First-principles data

## rhombohedral As1 Te1 Y2 (space group R-3m)
r2SCAN+rVV10 results
E_form: -1.77 eV per atom

## monoclinic Bi1 Na1 Sn2 Te4 (space group C2/m)
r2SCAN+rVV10 results
E_form: -0.46 eV per atom

## orthorhombic Al1 C1 Y1 (space group Cmcm)
DFT (PBEsol) results
E_form: -0.44 eV per atom

## monoclinic Al1 Mo2 Si3 (space group C2)
DFT (r2SCAN) results
E_form: -0.41 eV per atom

## tetragonal Cu1 H2 Pd3 (space group P-4m2)
DFT (r2SCAN) results
E_form: -0.11 eV per atom

## orthorhombic O3 Sr1 Te1 (space group Ama2)
DFT (r2SCAN) results
E_form: -2.07 eV per atom

## tetragonal Be2 Pd2 Sr1 (space group I4/mmm)
DFT (PBEsol) results
E_form: -0.42 eV per atom

## Dy3BiGe3S12 (space group Cc)
DFT (r2SCAN) results
E_form: -1.18 eV per atom